## trigonal TiMoAlC (space group P-3m1), +1% biaxial strain in the (0001) plane
PBEsol results
density of states within about 0.2 eV of the Fermi level: 0.299 states/eV per atom
energy relative to the unstrained cell: 2.535 meV/atom
mean in-plane stress, positive in tension: 3.196 GPa

## rhombohedral Sn2SSe (space group R-3m)
LDA results
elastic constant C44: 55.13 GPa
Poisson's ratio (Hill average): 0.262
longitudinal speed of sound in a polycrystal: 4.259 km/s
transverse speed of sound in a polycrystal: 2.418 km/s
elastic Debye temperature: 276.1 K